According to TASK, Cu on Ga's site near the interface of amorphous Al2O3 on amorphous InGaZnO4 (0.5 Å into the amorphous InGaZnO4 from interface 2, at a site bonded to 5 O) (remark: one site in one model) has a defect level (0/-1) above E_V of a-InGaZnO4 of 1.12 eV. At the r2SCAN on HSE06 geometries level, the (Sr_La + Si_La) complex in hexagonal La2O3 (charge +1, spin 1/2, about C1 symmetry, nucleus: La with 7 O at 2.35 to 2.70 Å, 2.7 Å from the atom with the most spin) (remark: a lower, rearranged state exists; the isotropic part lacks core polarization) shows an isotropic HFCC for lanthanum-139 of -14.3 MHz and an anisotropic HF constant b of ¹³⁹La (defined by A∥ = a + 2b) of -1.84 MHz. At the HSE06 hybrid DFT level, the (Cu_i + Mg_Al) complex in corundum (Al2O3) (minimum-energy configuration at every charge state) (remark: the supercell may bias an open shell's anisotropy; not checked against measurements) shows a ΔE_form at ε_vol = -1.5% (hydrostatic), q = +1, E_F at VBM of 334 meV, a ΔE_form at ε_vol = +1.5% (hydrostatic), q = +1, E_F at VBM of -326 meV, a ΔE_form (-2% biaxial strain, (001) plane, q = +1, E_F at VBM) of 436 meV, a ΔE_form (+2% biaxial strain, (001) plane, q = +1, E_F at VBM) of -176 meV, a change in defect formation energy at -1% strain under uniaxial stress along [100] for charge state +1, most favorable orientation, Fermi level at the VBM of 54 meV and a change in defect formation energy at +1% strain under uniaxial stress along [100] for charge state +1, most favorable orientation, Fermi level at the VBM of -65 meV. At the DD-r2SCAN level, the (Mg_Si + B_Si) complex in beta-N4Si3 (minimum-energy configuration at every charge state) (remark: the pair may not be bound; not checked against measurements) shows a triple acceptor level (2−/3−) above E_v of 3.29 eV, a ∂(ε(-2/-3) − E_VBM)/∂P of 5 meV/GPa and a rate of change with pressure of E_C − E_T for the (-2/-3) level of 9 meV/GPa. At the CCSD(T)//ωB97X-D3(BJ) level, the gas-phase dissociative ionization e⁻ + SiEt3Cl → SiEt3⁺ + Cl + 2 e⁻ (remark: not checked against measurements) shows a thermochemical threshold E_th(0 K) of 11.11 eV. According to HSE06 hybrid DFT, a Si dangling bond (backed by three Si) with Sb in place of the Si near the interface of SiO2 on Si0.75Ge0.25(001) strained to Si (depth in Si0.75Ge0.25 = 0.8 Å, relative to interface 2) (remark: one site in one model; shallow levels aren't counted) has a stable charge state across the Si0.75Ge0.25 band gap of 0.00 e. At the detailed balance with unit sticking on RPBE//rev-vdW-DF2 level, AlCpI2 adsorbed on Al/Cu-terminated θ-CuAl2(101) (remark: the same calculation in rev-vdW-DF2 missed its lab check on binding energies) shows a log10 of the desorption rate constant in s⁻¹ at 200 °C of 11.5, a log10 of the desorption rate constant in s⁻¹ at 300 °C of 12.5 and a log10 of the desorption rate constant in s⁻¹ at 400 °C of 13.1. At the r2SCAN on HSE06 geometries level, the (N_O + Ca_Hf) complex in baddeleyite-type HfO2 (charge 0, spin 1/2, on the O site with 3 Hf at a mean 2.08 Å, about C1 symmetry, nucleus: O with 4 Hf at 2.15 to 2.27 Å, 3.6 Å from the atom with the most spin) shows a ¹⁷O quadrupole coupling constant of -0.81 MHz and a Voronoi atomic spin population ρ of 0.005 electrons. At the r2SCAN-D4/SMD//B3LYP-D4 with no outer waters level, the half-cell reaction [VOCl2(OH)(H2O)]⁻(aq) + H2O + H⁺(aq) + e⁻ ⇌ [VCl2(OH)2(H2O)2]⁻(aq) in water (remark: the same calculation in ωB97M-V/SMD missed its lab check; the method's mean absolute error on like measurements is 0.26 V) shows a standard electrode potential relative to the standard hydrogen electrode (SHE) of -0.24 V. According to binary-encounter-Bethe (BEB) theory on G0W0 levels//ωB97X-D3(BJ), gaseous HfCp2Me2 (name: bis(cyclopentadienyl)dimethylhafnium) (remark: not checked against measurements) has a total ionisation cross section σ_ion for 70 eV electrons of 36.4 Å², a total ionisation cross section σ_ion for 100 eV electrons of 34.9 Å², a total ionisation cross section σ_ion for 200 eV electrons of 27.2 Å², a total ionisation cross section σ_ion for 500 eV electrons of 15.7 Å² and a total ionisation cross section σ_ion for 1000 eV electrons of 9.49 Å². At the transition-state theory on RPBE with r2SCAN+rVV10's prefactor level, a single adsorbed platinum atom on (111)-oriented gold strained 3% in biaxial tension (remark: not checked against measurements; the prefactor is assumed, and may be tenfold off) shows a k_ex per path, adatom ↔ surface atom (T = 25 °C) of 960000 s⁻¹, a k_ex per path, adatom ↔ surface atom (T = 100 °C) of 1.9e+07 s⁻¹, a k_ex per path, adatom ↔ surface atom (T = 250 °C) of 5.5e+08 s⁻¹ and a k_ex per path, adatom ↔ surface atom (T = 400 °C) of 3.6e+09 s⁻¹. At the CCSD(T)//ωB97X-D3(BJ) level, the gas-phase dissociative ionization e⁻ + SiBr(NMe2)2 → Si(NMe2)2 + Br⁺ + 2 e⁻ (remark: not checked against measurements) shows a thermochemical threshold E_th(0 K) of 13.82 eV. At the r2SCAN meta-GGA level, cleavage fracture on a (100) plane decorated with Hf_Cu substitutional defects in Cu [Fm-3m] (3.92 Hf atoms/nm² (1 per 4 primitive surface cells), charge-neutral supercell, cleaved between atomic layers 1.79 Å apart) (remark: not checked against measurements) shows an energy per unit cross-sectional area to cleave into two relaxed surfaces of 3.44 J m⁻². According to r2SCAN with HSE06 band edges, the Ar_i defect in Aurivillius-phase Bi2O9SrTa2 [Cmc2_1] (chemical potentials referenced to the elemental phases) (remark: a lower state may be missing; not checked against measurements) has a formation energy for E_F in the middle of the band gap of 4.03 eV and a defect charge state q (E_F at midgap) of 0.00 e. According to PBEsol on HSE06 geometries, interstitial O (charge 0; 1.4 Å into the amorphous Al2O3 from the interface; nearest its centre are O at 0.0 Å, Al at 1.7 Å and Al at 1.8 Å) in a stack of amorphous Al2O3 film on amorphous InGaZn4O7 (remark: atoms' shifts narrowly missed their lab check; one small model of the interface; includes a wider rearrangement of the stack; atoms move off their sites) has a change in O 1s binding energy on introducing the defect (initial-state model, single atom, higher in value of 2 kinds of site 3.1 Å from the defect centre) of 0.12 eV, an O 1s ΔBE due to the defect (initial state, single atom, r = 3.2 Å from the defect centre) of 0.01 eV and an Al 2p ΔBE due to the defect (initial state, single atom, r = 3.3 Å from the defect centre) of -0.03 eV. At the RPBE on rescaled rev-vdW-DF2 geometries level, the Ir_Rh defect 2.3 Å beneath the Al/Rh-terminated (110) surface of RhAl (remark: the same calculation in rev-vdW-DF2 missed its lab check on pure metals) shows a formation energy of substitutional Ir on the Rh site (referenced to the elemental solids) of 0.28 eV. According to binary-encounter-Bethe (BEB) theory on G0W0 levels//ωB97X-D3(BJ), gaseous SiHBrI2 (name: bromodiiodosilane) (remark: this method missed its lab check) has a σ_max (total electron-impact ionization) of 18.6 Å². At the HSE06-D3(BJ)//r2SCAN+rVV10 level, a neutral S atom on C's site in diamond(111) covered with H (surface supercell of 0.88 nm²) (remark: r2SCAN+rVV10 missed its lab check; a carrier lies partly on the slab's underside; its electronic state is in doubt) shows an energy change on moving the substituent from the eighth atomic layer to the outermost layer (negative if favourable) of -5.64 eV, a segregation energy from layer 8 to layer 4, negative if favorable of -0.08 eV and a ΔE_seg, L8 → L1 plus desorption of that site's H as ½ H2 (negative if favourable) of -5.93 eV. According to rev-vdW-DF2, Ru(C2H5)Cl(CO)3 adsorbed on the Al/Ru-terminated RuAl(110) surface (remark: a ligand is bound by another atom than usual) has a Bader charge on the adsorbate (net) of -2.37 e, an adsorbate-induced work function change, one adsorbate per 1.77 nm² of 0.19 eV and a harmonic ν_max of the adsorbate of 3035 1/cm. According to r2SCAN with semicore states, the 42 In atoms in amorphous In-Ga-Zn-O (In:Ga:Zn = 3:1:1) (pristine, quenched model 5) (remark: such values missed their lab check, which had only other elements; a learned potential made the glass) has a site-averaged absolute value of C_Q for ¹¹⁵In (all In sites) of 223 MHz, a magnitude of the ¹¹⁵In quadrupole coupling constant C_Q averaged over the 19 atoms with 5 O nearest neighbors of 232 MHz and a magnitude of the ¹¹⁵In quadrupole coupling constant C_Q averaged over the 21 atoms with 6 O nearest neighbors of 211 MHz. At the r2SCAN+rVV10 level, the reaction Al-O + HF → Al-F + H-O of one molecule with one Al-O bond in glassy LaAlO3 (at one 1.76 Å bond of the attacked AlO4 unit, selected for low transition-state energy, the leaving O bound to 1 Al and 3 La at 84°, 123° and 131° from the bond) (remark: a learned potential made the glass; the molecule falls apart with no barrier; the attacked bond doesn't fully break) shows a calculated product-state energy gap of the cell at the Gamma point of 4.00 eV. According to rev-vdW-DF2 with HSE06 band edges, interstitial K in InAl3P4 [P-43m] (an ordered alloy, with the pure elements as reservoirs) (remark: a lower state may be missing; not checked against measurements) has a formation energy for E_F in the middle of the band gap of 2.84 eV and a defect charge state q (E_F at midgap) of 1 e. At the r2SCAN meta-GGA level, an O vacancy with added 2 H near the interface of amorphous Al2O3 on β-Ga2O3(-201) (3.1 Å into the amorphous Al2O3 from interface 1) (remark: one site in one model; one charge is only metastable; its depth differs with its charge; the same calculation in HSE06 missed its lab check) shows an ε(+3/+2) above the β-Ga2O3 valence band maximum of 0.21 eV. According to DD-PBE0 on r2SCAN geometries, iridium interstitial in amorphous Al2SiO5 (ground-state site in each structural model, averaged over models) (remark: not checked against measurements; a learned potential made the glass) has a triple donor level (3+/2+) above E_v of 2.83 eV, a double donor level (2+/+) above E_v of 3.45 eV, a donor level (+/0) above E_v of 4.44 eV and an acceptor level (0/−) above E_v of 5.32 eV.